Calculations on Bi1 K3 O1 [C2/m, No. 12] with r²SCAN+rVV10 yield a crystallographic density Dx of 3.27 g/cm^3, an E_hull (compound itself excluded from the hull) of 24 meV atom⁻¹ and a cohesion energy of 2.61 eV/atom.